hydroxylated monoclinic HfO$_2$(-111) slab carrying 2.3 bridging and 2.3 terminal OH groups per square nanometer, band of the Hf-O stretch of OH bonded to two Hf (mixed with the bend of OH bonded to two Hf; the higher in wavenumber of 2 such; one mode per cell) at the reacting site before the step O-H* + O-HfCl3* → (O)2HfCl2* + HCl (earlier: HfCl4 binds at O-H and loses Cl as HCl), 1.3 nm² cell; DFT (PBEsol) (remark: such values missed their lab check in r2SCAN+rVV10; less sure, as it couples to atoms that were held); wave number (harmonic): 597 cm^-1
α-Al2O3 (R-3c), C on O's site next to Zr on Al's site, in its lowest form at each charge; DFT (r2SCAN) (remark: not checked against measurements); (0/−1) CTL above the VBM: 3.83 eV; shift per unit pressure of the (0/-1) defect level measured from the valence band edge, E$_T$ − E$_V$: 12 meV/GPa; ∂(E$_{CBM}$ − ε(0/-1))/∂P: 38 meV/GPa
aluminium nitride (P6$_3$mc), substitutional Fe on the Al site at a perfect basal ⟨a⟩ screw dislocation, Burgers vector 1/3⟨11-20⟩, line along ⟨11-20⟩, core structure: shuffle set, in the middle of a six-membered ring, one defect per 12.4 Å of line; dielectric-dependent r²SCAN hybrid on r²SCAN geometries (remark: the same calculation in r2SCAN missed its lab check in Si); E$_b$ to the dislocation (E$_b$ > 0 attractive), E$_F$ at midgap, q$_{core}$ = -1, q$_{bulk}$ = 0: 0.69 eV
substitutionally Sn-doped MgZnO$_2$ (Pmc21, 6.25% of Zn sites, 1.3×10²¹ cm⁻³), ordered alloy, periodic array of neutral dopants, at the undoped r2SCAN lattice, no spin-orbit coupling; LAK on r²SCAN geometries (remark: not checked against measurements; one dopant per cell can't show mixed charge states); no. of free carriers per dopant (host conduction or valence band): 0.00
In-Ga-O in the amorphous phase (In:Ga at. ratio 1:1), O atom (bonded to 2 In and 1 Ga at 1.85 to 2.17 Å), defect-free, quenched sample 5; HSE06 on r²SCAN geometries (remark: such values missed their lab check; a learned potential made the glass); ¹⁷O quadrupole coupling C_Q (eQV_zz/h): 6.26 MHz
3C-SiC(001) (2×1), H-covered apart from the site, reaction H(g) + CH3* → CH2* + H2(g) (abstraction by a radical) at a surface Si atom, a neighbouring Si bears H, 1.52 nm² cell; r²SCAN+rVV10 (remark: not checked against measurements; the surface has already gained unpaired spins); pre-reaction adsorption energy, negative when bound: -0.69 eV
ordered Hf$_{0.5}$Zr$_{0.5}$O$_2$ (Pc), W replacing Hf paired with an interstitial H atom, polar orthorhombic phase, Hf and Zr in alternate (001) planes, charge -2, spin 1/2, about C1 symmetry, nucleus: H with 1 W at 1.71 Å, 1 Zr at 2.16 Å and 1 Hf at 2.21 Å, part of the defect, 1.71 Å from the atom with the most spin; hybrid DFT (HSE06); smallest-magnitude principal value of the ¹H hyperfine tensor: -11.4 MHz; middle principal ¹H HFC value by magnitude: -38.8 MHz; largest-magnitude principal value of the ¹H hyperfine tensor: -47.1 MHz
Cu2Al3 (P-3m1), off-center Cl on Cu's site; RPBE (remark: not checked against measurements; a lower pair with a displaced host atom isn't counted; only metastable, as the same atoms are lower as a pair); defect formation energy relative to the lowest-energy Cl site at the Cu-rich limit where a native defect becomes spontaneous: 0.10 eV
In$_2$O$_3$ in the amorphous phase, O atom (bonded to 4 In; 2.77 Å from the defect) at an O vacancy holding two H (charge +2; as one H on metal and a hydroxyl; the missing O was bonded to 3 In; nearest metals In at 2.2 Å, In at 2.3 Å, In at 2.4 Å, In at 3.2 Å and In at 3.2 Å); DFT (r2SCAN) (remark: not checked against measurements; a learned potential made the glass; without the cell's charged background, about 0.2 eV higher per unit of positive charge; with the core hole its sign may differ); O 1s binding energy shift in the initial-state approximation, relative to the O mean in the pristine film: 0.26 eV; ΔE$_B$(O 1s, initial state) with respect to the same site in the defect-free cell: 0.11 eV
the gas-phase ligand exchange SiH3N(CH3)2 + BBr3 → SiH2BrN(CH3)2 + BHBr2; PW6B95-D3(BJ)//ωB97X-D3(BJ) (remark: not checked against measurements); enthalpy of reaction at 298 K: -47.7 kJ mol⁻¹
hafnium(III) nitride (Fm-3m), Y diffusion via vacancies, on Hf's site, paired with a vacancy of Hf; RPBE on r²SCAN geometries (remark: not checked against measurements); vacancy–solute binding energy, positive for attraction: 0.03 eV
disilicon dinitride oxide, primary knock-on oxygen atom, sinoite structure, axes c < b < a, bonded to 2 Si, 200-atom cell at 0 K, kicked about 3° off [010], 74° from pointing at a bonded neighbour, on a line that passes 1.6 Å from the Si atom 0.4 Å ahead, one trajectory after a recoil of 18.8 eV; r²SCAN molecular dynamics; PE at 28.3 fs, referenced to the perfect lattice: 12.60 eV; PE at 41.78 fs, referenced to the perfect lattice: 14.26 eV; PE at 63.41 fs, referenced to the perfect lattice: 12.30 eV; PE at 94.25 fs, referenced to the perfect lattice: 14.03 eV; PE at 141.12 fs, referenced to the perfect lattice: 12.31 eV; PE at 209.39 fs, referenced to the perfect lattice: 12.70 eV
bilayer of GaSe-type GaInS2 (S-In-Ga-S from the bottom) on GaSe in AbbA BaaB stacking, sites lettered from the bottom, anions in capitals, strained to a common lattice; optB86b-vdW (remark: not checked against measurements); electrostatic potential difference (vacuum above minus vacuum below): 246.6 mV; rigid-layer shear (C) mode frequency: 13.4 cm^-1; rigid-layer breathing mode frequency: 27.3 cm^-1
an N vacancy with added 2 F near the interface of SiO2 on GaN(1-100), 0.5 Å into the GaN from interface 1; DFT (r2SCAN) (remark: one site in one model; includes a wider rearrangement of the stack; the carrier is trapped on other atoms nearby; not checked against measurements); −ΔE for the capture of 2 free F atoms, with q = 0 before and after capture: 9.79 eV
Ti$_2$AlC (P6$_3$/mmc), interstitial Cd ($\mathrm{Cd_{i}}$) diffusion; DFT (r2SCAN); magnetic moment of Cd at the transition state: 0 μB; relaxation volume at the saddle point: 17.3 Å3; minimum Cd-Al distance at the transition state: 2.42 Å; minimum Cd-Ti distance at the transition state: 2.80 Å
NiCl adsorbed on Al/Ni-terminated NiAl(110) precovered with 12.8 H per nm², 0.94 nm² cell; rev-vdW-DF2 (remark: this method missed its lab check on clean surfaces); reaction energy of formation from solid nickel, gaseous HCl and gaseous H$_2$: -0.68 eV; E$_{ads}$ − E$_{ads}$(clean surface), positive if weaker: -0.20 eV
bare bixbyite Y2O3(111), ligand transfer O* + Hacnac → O-H* + acnac* (acnac = 4-iminopent-2-en-2-olate), which hands acnac to a top Y atom (originally bonded to 5 O), 1.94 nm² cell; r²SCAN+rVV10 (remark: not checked against measurements; the ligand ends on another atom); reaction energy relative to the separated reactants: -2.48 eV
initially bare Mo(110), then modified (added Cl: 1.2 per nm²), recoil ejection of Cl from the surface, kick along the outward normal to the Cl atom, which has 3 Cl-Mo bonds to the surface and is outermost, 0.84 nm² cell at 0 K; DFT (r2SCAN); average Cl-Mo bond length to the surface before the kick: 2.56 Å; Bader charge on the kicked Cl atom before the kick: -0.61 e; mean Bader charge on the bonded Mo neighbors before the kick: 0.11 e
(Ba, Zr) co-substituted perovskite CaTiO$_3$ (2 Ba on Ca sites and 2 Zr on Ti sites per 8 formula units), one quasi-random cell, stress-free, space group Cc; r²SCAN+rVV10 (remark: not checked against measurements); oxygen character of the valence-band-edge states: 0.96; Ti weight at the conduction band minimum (CBM): 0.84; Zr weight at the conduction band minimum (CBM): 0.07; O weight at the conduction band minimum (CBM): 0.06
AlN:Ga,Lu (4.17 and 4.17 cat%, respectively), layered hexagonal structure with the layers fixed flat, stress-free, one quasi-random Al44Ga2Lu2N48 cell; r²SCAN+rVV10; average Bader charge per Al atom: 2.52 e; average Bader charge per Ga atom: 1.72 e; average Bader charge per Lu atom: 1.92 e; average Bader charge per N atom: -2.47 e
gallium mononitride, Fe replacing Ga paired with Zn replacing Ga, net spin 4 μB at charge 0 and 5 μB at charge -1, in a metastable form at charge 0; r²SCAN + one-dimensional multiphonon theory with HSE06 coupling (remark: from an extrapolated curve; near or past the s-wave limit, so it only shows fast capture; such values missed their lab check badly, and real capture can be far faster); direct MPE hole capture cross section at 300 K (initial charge -1): 3.8e-14 cm²
Si vacancy near the interface of HfO$_2$/SiO$_2$ on Si$_{0.75}$Ge$_{0.25}$(001) pseudomorphically strained to Si, 3.1 Å into the Si0.75Ge0.25 from interface 4, the lower (001) face of Si0.75Ge0.25 against SiO2, at a site bonded to 2 Ge + 2 Si, Fermi level at the VBM of Si0.75Ge0.25, against Si; hybrid DFT (HSE06) (remark: one site in one model; not converged with the cell's size; not checked against measurements); ΔE$_f$, charge state -1: 3.98 eV; ΔE$_f$, charge state -2: 4.64 eV
In-Ga-O in the amorphous phase (In:Ga at. ratio 1:5), In atom (neighbours O at 2.15, 2.15, 2.18, 2.20, 2.26 and 2.41 Å; nearest metal Ga at 2.98 Å; 4.31 Å from the defect) at an O vacancy holding one H (charge 0; as H on metal; the missing O was bonded to 4 Ga; nearest metals Ga at 1.9 Å, Ga at 2.1 Å, Ga at 2.5 Å, Ga at 2.5 Å and Ga at 2.6 Å); DFT (r2SCAN) (remark: not checked against measurements; a learned potential made the glass; it may ionize in a larger cell; this method's Ga and In couplings were 30 to 70% too small in two measured radicals; the isotropic part lacks core polarization; this form is never the stable one in HSE06); ¹¹⁵In hyperfine tensor average (A$_{xx}$ + A$_{yy}$ + A$_{zz}$)/3: 199 MHz; smallest-magnitude principal value of the ¹¹⁵In hyperfine tensor: 195 MHz; principal hyperfine parameter A$_{ii}$ of ¹¹⁵In (second largest in magnitude): 196 MHz; ¹¹⁵In A-tensor principal value (largest by absolute value): 206 MHz
interfacial Zn in the Rh(111)/N-TaN(0001) coincidence interface (N-terminated TaN, WC structure type), one solute atom per 1.00 nm², matched at 16:13 surface cells, rotated by 13.9°, TaN strained by 1.5% and 1.5%; DFT (r2SCAN) (remark: not checked against measurements; an idealized interface, with no sites tried inside the TaN; the host has moments that may be an artifact; the fracture surfaces are metastable); solute segregation energy to the free Rh fracture surface relative to a substitutional site in bulk Rh (negative if bound): -0.58 eV
amorphous oxide with a metal composition of In:Ga:Zn = 5:1:3, In atom (bonded to 5 O and 1 H; to 6 O without the defect; 1.84 Å from the defect) at an O vacancy holding one H (charge -1; as H on metal; the missing O was bonded to 4 In; nearest metals In at 1.7 Å, In at 1.8 Å, In at 2.2 Å, In at 2.4 Å and Zn at 3.2 Å); HSE06 on r²SCAN geometries (remark: such values missed their lab check, which had only other elements; a learned potential made the glass; it may ionize in a larger cell; metals trap two of the electrons, and in HSE06 such forms are almost never as stable as charge +1); C_Q (e²qQ/h) of ¹¹⁵In: 237 MHz
amorphous oxide with a metal composition of In:Ga:Zn = 1:2:1, O atom (neighbours Ga at 1.90 Å (which has 5 O), Ga at 1.92 Å (4 O), Zn at 2.08 Å (4 O), Zn at 2.31 Å (4 O)), defect-free, quenched sample 8, rearranged to a lower form, 1 eV broadening, energy scale calibrated to ZnO's measured peak; r²SCAN with a full core hole (remark: not checked against measurements; a learned potential made the glass); oxygen K-edge photoabsorption cross section at peak 1 of 2: 1.22 Mb; peak absorption cross section at the oxygen K edge (2nd peak out of 2): 1.14 Mb
indium monophosphide, O replacing P paired with an In monovacancy, charge -2, C3v symmetry, local vibrational mode: the highest of 2, 2-fold degenerate; RPBE at r²SCAN's lattice (remark: the cell may be too small); harmonic mode frequency ω (64-site supercell, Brillouin zone sampled at one point): 403 cm^-1
p(2×2)-reconstructed Ge(100) slab (initially adsorbate-free, tilted dimers) with HBr added at an areal density of 0.8 nm⁻², recoil ejection of GeBr from the surface, kick along the outward normal to the group GeBr as a whole, which has 3 Ge-Ge bonds to the surface and whose Ge lies 2.23 Å below the highest atom, 1.28 nm² cell at 0 K; DFT (r2SCAN) (remark: on a coarse k-mesh that may miss the band edges); calculated energy gap of the slab prior to the recoil event: 0.59 eV
amorphous oxide with a metal composition of In:Ga:Zn = 3:1:2, O atom (bonded to 1 In, 1 Ga and 2 Zn; 3.31 Å from the defect) at an O vacancy holding two H (charge +2; as one H on metal and a hydroxyl; the missing O was bonded to 1 In and 2 Zn; nearest metals Zn at 1.9 Å, Zn at 2.0 Å, In at 2.1 Å, In at 3.3 Å and Ga at 3.4 Å); HSE06 on r²SCAN geometries (remark: such values missed their lab check; a learned potential made the glass); ¹⁷O quadrupole coupling C_Q (eQV_zz/h): 1.75 MHz
1T-hafnium(IV) sulfide (P-3m1), interstitial Pd atom, with the pure elements as reservoirs; r²SCAN+rVV10 with HSE06 band edges (remark: a lower state may be missing; not checked against measurements); formation energy ΔE$_f$ with the Fermi level at the center of the bandgap: 0.20 eV; preferred defect charge q with the electron chemical potential at mid-gap: 0.00 e
As vacancy with 2 added H near the interface of Al$_2$O$_3$ on As-terminated In$_{0.5}$Ga$_{0.5}$As(001), 1.1 Å into the In0.5Ga0.5As from interface 1, the upper As-terminated (001) face of In0.5Ga0.5As against Al2O3; HISS (remark: one site in one model; one charge is only metastable; the passivant doesn't stay bonded at the defect; its depth differs with its charge; the same calculation in HSE06 missed its lab check); trap energy E$_T$ − E$_V$ for the +5/+3 transition, with respect to the In$_{0.5}$Ga$_{0.5}$As valence band: -0.28 eV; trap energy E$_T$ − E$_V$ for the +4/+3 transition, with respect to the In$_{0.5}$Ga$_{0.5}$As valence band: -0.86 eV; trap energy E$_T$ − E$_V$ for the +3/+1 transition, with respect to the In$_{0.5}$Ga$_{0.5}$As valence band: -0.37 eV; trap energy E$_T$ − E$_V$ for the +2/+1 transition, with respect to the In$_{0.5}$Ga$_{0.5}$As valence band: -1.28 eV
gas-phase abstraction Ru(MeCp)2 + O → Ru(cyclo[C(CH2)CHCHCHCH])(MeCp) + OH; r²SCAN-D4//ωB97X-D3(BJ) (remark: the same calculation in ωB97M-V missed its lab check on transition metals' reaction enthalpies); enthalpy of reaction at 298 K: -70.3 kJ mol⁻¹